Simulation summary

* hcp Co (P63/mmc), Pt migration by the vacancy mechanism, path: the lowest for long-range travel, on Co's site, paired with a vacancy of Co: RPBE (remark: a rival form or path lies close; this method missed its lab check) lowest eigenvalue of the saddle-point elastic dipole tensor relative to the orientation-averaged ground state (positive for lattice expansion) -5.0 eV, intermediate principal value of the saddle-point elastic dipole tensor relative to the orientation-averaged ground state (positive = expansive) 0.1 eV, maximum eigenvalue of the elastic dipole difference P_saddle − ⟨P_gs⟩, with ⟨ ⟩ the average over orientations (positive = expansive) 8.5 eV
* rutile SnO2 (P42/mnm), V migration by the interstitial mechanism, path: the lowest for long-range travel along one line, charge +4: hybrid DFT (HSE06) (remark: the supercell may bias an open shell's anisotropy; not checked against measurements) lowest eigenvalue of the saddle-point elastic dipole tensor relative to the orientation-averaged ground state (positive for lattice expansion) 3.5 eV, intermediate principal value of the saddle-point elastic dipole tensor relative to the orientation-averaged ground state (positive = expansive) 4.6 eV, maximum eigenvalue of the elastic dipole difference P_saddle − ⟨P_gs⟩, with ⟨ ⟩ the average over orientations (positive = expansive) 4.6 eV
* cubic Sc2O3 (Ia-3), Sn migration by the vacancy mechanism, path: the lowest for long-range travel, on Sc's site, paired with a vacancy of Sc, charge -2: hybrid DFT (HSE06) (remark: a rival form or path lies close; not checked against measurements) lowest eigenvalue of the saddle-point elastic dipole tensor relative to the orientation-averaged ground state (positive for lattice expansion) -8.3 eV, intermediate principal value of the saddle-point elastic dipole tensor relative to the orientation-averaged ground state (positive = expansive) 2.1 eV, maximum eigenvalue of the elastic dipole difference P_saddle − ⟨P_gs⟩, with ⟨ ⟩ the average over orientations (positive = expansive) 15.5 eV